DFT results

Task: estimate the r2SCAN+U shifted to the HSE06 gap result for α-Fe5LiO8.
Answer: refractive index at long wavelengths 2.22, electronic permittivity 4.94, refractive index at 589 nm 2.34, Abbe number 13, onset of direct absorption at 1 per μm 3.53 eV and theoretical onset above band gap 0.46 eV

Task: estimate the r²SCAN result for CoSn2 (space group C2/m, no. 12).
Answer: mean Bader charge (Co) -0.36 e and mean Bader charge (Sn) 0.18 e

Q: What does r²SCAN give for ClNa3O (space group Pm-3m, no. 221)?
A: The mean Bader charge (Na) is 0.85 e, the mean Bader charge (O) is -1.61 e and the mean Bader charge (Cl) is -0.94 e.

Q: What does r2SCAN shifted to the HSE06 gap give for BiF6La (space group Amm2, no. 38)?
A: The refractive index at long wavelengths is 1.73, the electronic permittivity is 2.99, the refractive index at 589 nm is 1.75, the birefringence at long wavelengths is 0.039, the birefringence at 589 nm is 0.040 and the Abbe number is 52.

Task: estimate the r²SCAN result for AgAl2PtTi2 (space group P-6m2, no. 187).
Answer: net moment 0.30 μB/atom

Q: What does r²SCAN give for AlCOY (space group R-3m, no. 166)?
A: The energy above hull is 19 meV/atom, the cohesive energy is 6.39 eV/atom and the density is 4.47 g/cm³.

Task: estimate the r²SCAN result for Ca2Ir3Sn (space group R-3m, no. 166).
Answer: energy of formation -0.52 eV/atom

Task: estimate the r2SCAN+U+rVV10 shifted to the HSE06 gap result for TiBrCl (space group Pmn21).
Answer: theoretical onset above band gap 0.14 eV, onset of direct absorption at 10 per μm 2.83 eV, direct absorption at 589 nm 0.00 per μm and efficiency of an ideal solar cell 0.5 μm thick by direct absorption 6.0 %

Q: What does r2SCAN+rVV10 give for La3Au3Sb4 (space group I-43d)?
A: The electron density of states mass is 0.52 m_e, the effective density of conduction states at 300 K is 9.5e+18 per cm³, the distance to the next conduction band is 0.00 eV, the hole mass is 1.4 m_e, the hole density of states mass is 6.3 m_e and the effective density of valence states at 300 K is 3.9e+20 per cm³.

Q: What does r2SCAN+rVV10 give for La6Co2Rh (space group P-31m)?
A: The absorption of a small sphere in water (400 to 700 nm) is 15 μm²/μm³ and the absorption of a small sphere in water (700 to 1350 nm) is 5.2 μm²/μm³.

Task: estimate the r²SCAN result for FeNi3Pt (space group P-1).
Answer: resistivity times mean free path along worst axis 11.7 ×10⁻¹⁶ Ω m² and spin polarisation of current 73 %

Task: estimate the r²SCAN result for CaCu4Sb2 (space group R-3m, no. 166).
Answer: density 6.96 g/cm³

Q: What does r2SCAN+rVV10 give for Na6Sb4Tl (space group C2/c, no. 15)?
A: The states at the Fermi level is 0.062 per eV per atom.

Task: estimate the r2SCAN shifted to the HSE06 gap result for MoNa4O5 (space group I4, no. 79).
Answer: refractive index at long wavelengths 1.89, electronic permittivity 3.57, refractive index at 589 nm 1.94, birefringence at long wavelengths 0.169, birefringence at 589 nm 0.198 and Abbe number 22

Q: What does r2SCAN+U give for orthorhombic CoLa2O4 (space group Cmce, no. 64)?
A: The shear modulus is 62.4 GPa, the Young's modulus is 162 GPa, the Poisson ratio is 0.30, the density is 6.83 g/cm³, the hydrostatic bulk modulus is 133 GPa and the universal anisotropy index is 0.22.

Task: estimate the r²SCAN result for Nb3WMo (space group C2/m).
Answer: interband ε2 (0.5 eV) 71, interband ε2 (0.75 eV) 45, interband ε2 (1 eV) 32, interband ε2 (1.25 eV) 26, interband ε2 (1.5 eV) 25 and interband ε2 (2 eV) 24

Q: What does r²SCAN give for AlInY2Zn2 (space group Cm, no. 8)?
A: The field gradient Vzz (In) is 10.8 ×10²¹ V/m², the field gradient's asymmetry (In) is 0.17, the quadrupole coupling size (In) is 201 MHz, the highest NQR line (In) is 33.5 MHz, the field gradient Vzz (Al) is 2.45 ×10²¹ V/m² and the field gradient's asymmetry (Al) is 0.02.

Task: estimate the r²SCAN result for LaSc (space group P4/mmm, no. 123).
Answer: resistivity times mean free path along worst axis 14.9 ×10⁻¹⁶ Ω m²

Task: estimate the r²SCAN result for Ag3GaLa2 (space group Imm2, no. 44).
Answer: width of hyperbolic range 0.00 eV and mean interband ε2 from 800 to 2500 nm 38

Q: What does r²SCAN give for CrNi12Zn3 (space group P4/mmm, no. 123) (remark: metallic, and in good metals electrons carry most of the heat)?
A: The bulk over shear modulus is 2.19, the longitudinal sound speed is 5.88 km/s, the transverse sound speed is 3.13 km/s, the mean sound speed is 3.50 km/s, the Debye temperature is 469 K and the minimum lattice thermal conductivity is 1.4 W/(m K).

Task: estimate the HSE06 result for AlCrO8Pt2 (space group Immm, no. 71).
Answer: theoretical band gap 0.00 eV

Q: What does r2SCAN+rVV10 shifted to the HSE06 gap give for C4H6AgN3 (space group Pna2_1, no. 33)?
A: The refractive index at 589 nm (along a) is 1.85, the refractive index at 589 nm (along b) is 1.77 and the refractive index at 589 nm (along c) is 1.79.

Task: estimate the r²SCAN result for C2GeInTa4 (space group P-6m2, no. 187).
Answer: absorption of a small sphere in water (400 to 700 nm) 13 μm²/μm³ and absorption of a small sphere in water (700 to 1350 nm) 5.3 μm²/μm³

Task: estimate the r²SCAN result for Co2VSe4 (space group C2/m).
Answer: plasma frequency 2.22 eV, rms Fermi velocity 3.03 ×10⁵ m/s, resistivity times mean free path 33.9 ×10⁻¹⁶ Ω m², lowest plasma frequency 1.49 eV, highest plasma frequency 2.63 eV and resistivity times mean free path along best axis 25.0 ×10⁻¹⁶ Ω m²